First-principles data

[r2SCAN-D4//rev-vdW-DF2] solid Zr(C5H4Me)2Cl2, molecular crystal, space group Pnma, 4 formula units per primitive cell, hypothetical packing copied from the Hf analogue (remark: the same calculation in rev-vdW-DF2 missed its lab check on differences between like compounds; melting and decomposition are ignored; this method overstates metal-organics' vapor pressures, on average over tenfold): log10(p_vap/Pa) at 25 °C = -1.4, log10(p_vap/Pa) at 100 °C = 2.1, log10(p_vap/Pa) at 150 °C = 3.8, log10(p_vap/Pa) at 200 °C = 5.1, solid–vapour equilibrium temperature at 1 Torr = 373 K